First-principles data

According to ωB97M-V//ωB97X-D3(BJ), gas-phase CFBrI fragmenting into CBrI and atomic fluorine (remark: not checked against measurements) has a BDE(0 K) of 4.33 eV.